Simulation summary

[derived from G₀W₀@HSE06] Sr2NF (space group R-3m), start: HSE06: G0W0 correction to the HSE06 band gap = 0.70 eV
[r2SCAN+U] BeCr2O4 (space group Fd-3m): cell volume per atom = 8.9 Å3/atom
[GGA-PBE] Ni4CuB4 (space group Immm): modulus of rigidity (G) = 94 GPa, elastic modulus = 247 GPa
[r2SCAN+rVV10] CrOF3 (space group P42/mnm) (remark: the magnetic order is undecided): magnetic moment = 0.20 Bohr magnetons per atom